DFT results

compound & symmetry & system & method & remark & result \\
\hline
Pb4SnSe2Te3 & R3m & - & PBEsol & without LO-TO splitting & top optical phonon 139 cm⁻¹ \\
ordered In0.8Al0.2P0.6Sb0.4 & Imm2, no. 44 & at p = 4 GPa & HSE06 & - & volume 26.4 Å³ per atom \\
W2Al intermetallic & I4/mcm, no. 140 & - & LDA & - & calculated band gap 0.00 eV \\
Cd3ZnSTe3 & R3m & +3% biaxial strain in the (11-20) plane, other dimensions held & HSE06 & - & lowest optical phonon at the zone centre (negative if imaginary) 28.83 cm⁻¹ \\
RhNiCuAl3 intermetallic & P4mm, no. 99 & - & PBEsol & - & density of states within about 0.2 eV of the Fermi level 0.303 states/eV per atom; shear modulus (Hill average) 82.57 GPa; Young's modulus (Hill average) 213.0 GPa; elastic constant C11 234.4 GPa; elastic constant C12 147.4 GPa; elastic constant C13 128.0 GPa \\
MoPt2Au2 & P-3m1 & - & vdW-DF3-opt1 & - & density of states within about 0.2 eV of the Fermi level 0.867 states/eV per atom \\
AlHf2Ti intermetallic & P4/mmm, no. 123 & - & MACE-MPA-0 (machine-learned potential) & - & energy of formation -0.16 eV per atom \\
Rb2LiAlH6 & P-3m1 & - & PBEsol & - & elastic constant C33 72.16 GPa; elastic constant C44 7.40 GPa; Poisson's ratio (Hill average) 0.223; longitudinal speed of sound in a polycrystal 3.901 km/s; transverse speed of sound in a polycrystal 2.329 km/s; elastic Debye temperature 317.7 K \\
HfSe2 (hafnium selenide) & R-3m, no. 166 & - & HSE06+D3(BJ) & without LO-TO splitting & top optical phonon 231 cm⁻¹ \\
Cs3KPt2H4 & P-4m2 & - & WC & - & mean electron mass 0.57 electron masses \\
Ca2Sn3Al intermetallic & Cm, no. 8 & - & MACE-MPA-0 (machine-learned potential) & - & shear modulus (Hill average) 13.07 GPa; Young's modulus (Hill average) 35.48 GPa; Poisson's ratio (Hill average) 0.358; longitudinal speed of sound in a polycrystal 3.557 km/s; transverse speed of sound in a polycrystal 1.674 km/s; elastic Debye temperature 185.8 K \\
NbVO5 (niobium vanadium oxide) & Pmn21, no. 31 & +0.8% (001) biaxial strain & PBEsol & without LO-TO splitting & top optical phonon 970 cm⁻¹ \\